PdNiRb₂Cl₆ (Fm-3m) by r²SCAN+U -> V_zz(Rb) 0.00 ×10²¹ V/m², V_zz(Ni) 0.00 ×10²¹ V/m², V_zz(Pd) 0.00 ×10²¹ V/m², V_zz(Cl) 19.1 ×10²¹ V/m², asymmetry parameter η of the Cl EFG tensor 0.00, Cl quadrupolar coupling magnitude 37.8 MHz
MnGe2F6 (P21/c) by hybrid DFT (HSE06) -> computed bandgap energy 5.20 eV
Ga₃Ir₂Ba (Cmcm) by DFT (r2SCAN) -> volume-normalized absorption cross section of a small nanosphere in water (400–700 nm) 22 μm²/μm³, volume-normalized absorption cross section of a small nanosphere in water (700–1350 nm) 6.4 μm²/μm³
Pd₂Ti (I4/mmm) by DFT (r2SCAN) -> unscreened intraband plasma energy 4.44 eV, lowest of the three principal unscreened plasma energies 3.26 eV, lowest bulk plasmon energy 9.94 eV, absorptance averaged over the solar spectrum in the opaque limit 47 %, luminous transmittance of a 10 nm thick film 19 %, hyperbolic bandwidth 0.00 eV
CaZnSi (P63/mmc) by DFT (r2SCAN) -> plasma energy 1.54 eV, r.m.s. Fermi speed 3.61 ×10⁵ m/s, bulk resistivity × electron mean free path 92.3 ×10⁻¹⁶ Ω m², lowest free-carrier plasma energy 1.22 eV, ω_p,max 1.67 eV, product of bulk resistivity and mean free path (ρ_0λ) along the optimal axis 91.5 ×10⁻¹⁶ Ω m²
LaRbGeSe₄ (P2₁) by r²SCAN+rVV10 -> V_zz(Rb) 2.43 ×10²¹ V/m², asymmetry parameter η of the Rb EFG tensor 0.43, Rb quadrupolar coupling magnitude 7.86 MHz, highest Rb NQR frequency 4.05 MHz, V_zz(La) -6.62 ×10²¹ V/m², asymmetry parameter η of the La EFG tensor 0.48
Mg₃Eu₂H₁₀ (C2/m) by DFT (r2SCAN) -> computed direct band gap 0.63 eV
PtBa₂F₆ (Cmce) by DFT (r2SCAN) -> ΔE_hull 72 meV per atom, atomisation energy per atom 4.88 eV atom⁻¹, density 5.85 g/cm³, ΔH_f (incl. SOC) -3.208 eV atom⁻¹
Rh₂PtNa₂Se₆ (C2/m) by DFT (r2SCAN) -> minimum Rh–Se interatomic distance 2.49 Å, minimum Pt–Se interatomic distance 2.52 Å, minimum Na–Se interatomic distance 2.99 Å
Ba2NiPt3Sb4 (P-4m2) by DFT (r2SCAN) -> intensity reflection coefficient at 450 nm 38 %, intensity reflection coefficient at 550 nm 43 %, intensity reflection coefficient at 633 nm 49 %, intensity reflection coefficient at 650 nm 49 %
Zr₂CaH₇ (I4mm) by DFT (r2SCAN) -> plasma energy 2.94 eV, r.m.s. Fermi speed 7.02 ×10⁵ m/s, bulk resistivity × electron mean free path 40.1 ×10⁻¹⁶ Ω m², lowest free-carrier plasma energy 0.20 eV, ω_p,max 3.60 eV, product of bulk resistivity and mean free path (ρ_0λ) along the optimal axis 26.8 ×10⁻¹⁶ Ω m²
C₃H₅BrN₂O (P2₁/c) by r²SCAN+rVV10 -> density of states effective mass for electrons 2.0 m₀, conduction band effective density of states N_c at 300 K 7e+19 per cm³, spacing of the two lowest CBs 0.12 eV, m_h* 3.7 m₀, m*_DOS,h 8.8 m₀, hole effective density of states (Nv) at 300 K 6.6e+20 per cm³